Simulation summary

compound & symmetry & case & theory & remark & result \\
\hline
Y2Ir3AuSi4 & C222 & - & GGA-PBEsol & - & density of states within about 0.4 eV of the Fermi level 0.528 states/eV per atom \\
Zr$_{2}$TaNbTe$_{8}$ & #164 & - & r2SCAN+SOC & - & density of states within about 0.4 eV of the Fermi level 0.477 states/eV per atom \\
HfRhNi$_{4}$ & #216 & Rh-site Ag, 1 in 4 & mBEEF & - & density of states within about 0.4 eV of the Fermi level 0.957 states/eV per atom \\
Ti$_{3}$Pd$_{5}$ & #123 & Ti-site Pb (next to 10 Pd and 4 Ti), 1 in 12 & HSE & - & density of states within about 0.4 eV of the Fermi level 0.514 states/eV per atom \\
TiPd$_{2}$ & #139 & Ti-site Na, 1 in 9 & r2SCAN+SOC & - & density of states within about 0.4 eV of the Fermi level 0.625 states/eV per atom \\
MoRuAl & I4mm & - & GAM & - & density of states within about 0.4 eV of the Fermi level 0.510 states/eV per atom \\
W$_{4}$Mo$_{5}$ & #139 & W-site Re, 1 in 12 & r²SCAN & - & density of states within about 0.4 eV of the Fermi level 0.562 states/eV per atom \\
titanium monoaluminide & #156 & Ti-site Hf (site 1 of 5), 1 in 20 & HSE12s & - & density of states within about 0.4 eV of the Fermi level 0.639 states/eV per atom \\
V$_{2}$Ru$_{3}$Ir$_{3}$ & #6 & - & r2SCAN+SOC & - & density of states within about 0.4 eV of the Fermi level 0.931 states/eV per atom \\
ScHfPd$_{4}$Ga$_{2}$ & #187 & Hf-site Zr, 1 in 4 & GGA-PBEsol & - & density of states within about 0.4 eV of the Fermi level 0.541 states/eV per atom \\
Ag$_{5}$Cu$_{4}$ & #146 & - & vdW-DF-C09 & - & density of states within about 0.4 eV of the Fermi level 0.279 states/eV per atom \\
Ta$_{3}$Nb$_{13}$ & #38 & Ta-site W (next to 6 Nb and 2 Ta), 1 in 6 & GGA-PBEsol & - & density of states within about 0.4 eV of the Fermi level 1.349 states/eV per atom \\
CrIr$_{3}$ & #194 & - & r²SCAN & - & density of states within about 0.4 eV of the Fermi level 0.729 states/eV per atom; spin polarisation near the Fermi level 36.27 %; largest spin moment on one atom 1.987 μB \\
Zr2Ti3NbN6 & P3m1 & Hf substituting for Zr (site 1 of 2), 1 in 8 & HSE & doubtful: the cell isn't fully relaxed & density of states within about 0.4 eV of the Fermi level 0.311 states/eV per atom \\
W$_{2}$V$_{2}$S$_{5}$Se$_{3}$ & #156 & W-site Ta (site 2 of 2), 1 in 6 & GAM & - & density of states within about 0.4 eV of the Fermi level 0.297 states/eV per atom; spin polarisation near the Fermi level -6.70 %; net spin moment of the cell 5.962 μB; largest spin moment on one atom 1.244 μB \\
chromium(IV) oxide & #62 & O-site S (site 2 of 2), 12.5% S & GGA-PBEsol & - & density of states within about 0.4 eV of the Fermi level 0.419 states/eV per atom; spin polarisation near the Fermi level 90.68 %; largest spin moment on one atom 2.164 μB \\